a shorted capacitor of polar (Pca21) Hf0.5Zr0.5O2 (111) between Rh(111) electrodes, 6 cation planes thick, ordered alloy, fcc Rh strained to fit the film, abrupt single-domain model, polarization counted from cubic fluorite, with 1/2 O removed and 1/2 N added for each outermost cation at its top interface, polarized toward the top interface, at the interface that the polarization points toward
functional: r2SCAN+rVV10
remark: not checked against measurements
density of atomic contacts across the interface between film-side N and electrode-side Rh: 13.3 per nm²
shortest N(film)–Rh(electrode) distance: 2.03 Å
mean interfacial bond length between film N and electrode Rh: 2.07 Å
density of atomic contacts across the interface between film-side O and electrode-side Rh: 2.2 per nm²
shortest O(film)–Rh(electrode) distance: 2.12 Å
mean interfacial bond length between film O and electrode Rh: 2.12 Å